First-principles data

PBE+D3(BJ) gives ordered Cs<sub>0.5</sub>Rb<sub>0.5</sub>PbCl<sub>3</sub> in P4/mmm, No. 123 a computed band gap of 1.9 eV.
r²SCAN+rVV10 predicts that WTi<sub>3</sub>Se<sub>5</sub>TeS<sub>2</sub> in P3m1, No. 156 has a computed band gap of 0.0 eV.